DFT results

SevenNet-l3i5+D3(BJ) (machine-learned potential) gives Al2NP [Pmc21] an elastic Debye temperature of 525.8 K.

DFT-PBEsol predicts that orthorhombic BaAgZn2Ga [Imm2] has an elastic Debye temperature of 189.4 K.

DFT (r2SCAN) predicts that V4Pd [Fmmm] has an elastic Debye temperature of 361.9 K.

PET-OMAD-S (machine-learned potential) gives monoclinic GaAl3As2Bi2 [Cm] an elastic Debye temperature of 231.6 K.

hybrid DFT (HSE06) predicts that tetragonal HfIn2Ga [I-4m2] has an elastic Debye temperature of 275.6 K.

DFT-PBEsol gives Ta3MoC4 [Pmmm] an elastic Debye temperature of 605.6 K.

DFT-PBEsol predicts that tetragonal Sr4CaS5 [I4/mmm] has an elastic Debye temperature of 353.6 K.

DFT (r2SCAN) gives Ti2CN4 [P-3m1] an elastic Debye temperature of 429.7 K.

DFT-PBEsol gives trigonal CaBePH [P3m1] an elastic Debye temperature of 685.0 K.

DFT-PBEsol gives orthorhombic BaLaIr2Ge6 [Amm2] an elastic Debye temperature of 302.0 K.

DFT-PBEsol predicts that tetragonal In2AlSb3 [I-4m2] has an elastic Debye temperature of 217.3 K.

DFT-PBEsol predicts that tetragonal Ca4AsBiO [I4mm] has an elastic Debye temperature of 319.9 K.

DFT-PBEsol gives orthorhombic AlPt2In [Cmcm] an elastic Debye temperature of 260.2 K.

DFT-PBEsol gives tetragonal TiIrPt2 [P4/mmm] an elastic Debye temperature of 401.5 K.

DFT-PBEsol predicts that orthorhombic InGaB2Sb4 [Amm2] has an elastic Debye temperature of 266.4 K.

DFT-PBEsol gives tetragonal BaSrCa2As2O [I4mm] an elastic Debye temperature of 319.2 K.

DFT-PBEsol predicts that rhombohedral CoIr3Sb4S4 [R3] has an elastic Debye temperature of 391.4 K.

WC predicts that Cs2TeCl4Br2 [I4/mmm] has an elastic Debye temperature of 141.2 K.

DFT-PBEsol gives tetragonal ScZrIn [I4mm] an elastic Debye temperature of 300.0 K.

PET-MAD-S 1.6 (machine-learned potential) predicts that Y4PSbBi2 [P2/m] has an elastic Debye temperature of 251.7 K.

DFT-PBEsol predicts that rhombohedral Mg4SSe2Te [R3m] has an elastic Debye temperature of 237.5 K.

DFT-PBEsol predicts that Au2CdSiS4 [Pmn21] has an elastic Debye temperature of 173.3 K.

rVV10 gives monoclinic RbTaSI4 [C2] an elastic Debye temperature of 141.2 K.

hybrid DFT (HSE06) gives rhombohedral BaPt2In [R-3m] an elastic Debye temperature of 178.6 K.